PBE0-D3(BJ) on r2SCAN+rVV10 geometries gives one HF molecule in a-SiO2 after densification (closest guest–host pair H···O at 1.58 Å, in one cell's bottleneck, bounded by a ring of 10 Si plus 10 O and centred 1.87 Å from the nearest atom of the glass without the guest) (remark: not checked against measurements; the glass is a bond-switching model) an overall permeation barrier along the optimal minimum-energy path (MEP) through the glass, referenced to the isolated gas species of 0.83 eV and an activation energy for diffusion, from the most stable site to the top of the easiest path through the glass of 1.24 eV. HISS gives Cl_O in a-InGaZnO4 (threefold O site in the pristine host, with Ga at 1.86 Å, Zn at 1.97 Å and In at 2.21 Å) (remark: a learned potential made the glass; not checked against measurements; one site in one model; includes a lasting rearrangement of the glass) a (+/-) thermodynamic transition level below the conduction band edge of -0.59 eV.